Ga4Se3S (P3m1)
functional: optB88-vdW
computed energy gap: 0.69 eV

PtAsF (P3m1), at 2 GPa
functional: GW (G0W0 from PBE)
computed energy gap: 0.79 eV

CdI2-type SnSe₂
functional: DFT-HSE06
computed energy gap: 1.01 eV
expt.: band gap 1.05 eV (approximate value)

Ti3PtSi4 (Pm), -4.5% uniaxial strain along [001]
functional: DFT-r2SCAN
computed energy gap: 0.00 eV

B₂AsSb (Pmm2)
functional: DFT-r2SCAN
computed energy gap: 0.79 eV

TaWMo₂Se₈ (Pmm2), +3% biaxial strain in the (010) plane
functional: DFT (LDA)
computed energy gap: 0.00 eV

In₂AlAs₂Sb (Imm2), +0.75% shear strain between [010] and [001]
functional: DFT-PBE
computed energy gap: 0.00 eV

BaSr₂Sn₃O₆ (C2)
functional: HSE03
computed energy gap: 0.54 eV

In₂NP (P3m1), +1.6% biaxial strain in the (10-10) plane
functional: DFT-r2SCAN
computed energy gap: 0.00 eV

HfNbS₄, 2D form, -2% biaxial strain in its plane
functional: DFT-PBE
computed energy gap: 0.00 eV

Mg₂STe (P3m1)
functional: GW (G0W0 from PBE)
computed energy gap: 2.69 eV

PbTiO₃ (R3m)
functional: DFT (LDA)
computed energy gap: 1.90 eV

GaAl₂As₃ (P3m1), on the lattice of GaAl2P3
functional: HSE06@PBE
computed energy gap: 1.84 eV

In₃ScO₆ (R3)
functional: DFT-PBEsol
computed energy gap: 1.95 eV

Pb₃P₂As₄Cl₄ (P3m1), at 2 GPa
functional: rev-vdW-DF2
computed energy gap: 0.00 eV

Cu3Au-type PdAu₃
functional: rSCAN
computed energy gap: 0.00 eV

Pd₃PtSe₄S₄ (P1̄), +1.5% biaxial strain in the (001) plane
functional: DFT-PBEsol
computed energy gap: 0.00 eV

MgAlCH (P4/mmm), +1.5% uniaxial strain along [110]
functional: DFT-PBEsol
computed energy gap: 0.00 eV

YInAl₂O₆ (R32), on the lattice of LaYAl2O6
functional: DFT-r2SCAN
computed energy gap: 2.57 eV

MgScGaO₄ (R3m), +1.6% biaxial strain in the (0001) plane
functional: DFT-PBEsol
computed energy gap: 3.12 eV

GaAlN₂ (Cm)
functional: HSE06@PBE
computed energy gap: 4.25 eV

KBr (Fm-3m), on the lattice of KI
functional: DFT-PBE
computed energy gap: 3.92 eV
expt.: unstrained KBr (rock-salt, Fm-3m): band gap 7.5 eV (approximate)

ScCu2InO4 (P-3m1)
functional: GW (G0W0 from PBE)
computed energy gap: 1.99 eV

SrTi2SnS6 (P4/mmm)
functional: vdW-DF
computed energy gap: 0.00 eV

In₃GaSe₃S, 2D form, +2.4% biaxial strain in its plane
functional: HSE06@PBE
computed energy gap: 2.16 eV

Hf2ZrTiO8 (Cmm2), -1% uniaxial strain along [100]
functional: DFT-HSE06
computed energy gap: 4.14 eV

CaCo₂SnO₆ (R32)
functional: DFT-PBEsol
remark: doubtful: the gap is so narrow that the bands may be crossed or inverted
computed energy gap: 0.06 eV

InGaO3 (R-3), +0.5% biaxial strain in the (0001) plane
functional: GLLB-SC
computed energy gap: 3.64 eV
expt.: unstrained InGaO3 (β-Ga2O3 type, C2/m): band gap 3.3 eV (approximate)

Li₅AgO₂S (P4/mmm), +1.5% uniaxial strain along [100], other dimensions held
functional: PBE0@PBE
computed energy gap: 4.25 eV

Sr₂ZrTaO₆ (P4/mmm)
functional: DFT-r2SCAN
computed energy gap: 0.00 eV

Ta2NbSe2Te4 (Cm), +1.5% uniaxial strain along [001], other dimensions held
functional: optB88-vdW
computed energy gap: 0.00 eV

Cd₄SSe₂Te (Cm)
functional: BLYP
computed energy gap: 0.20 eV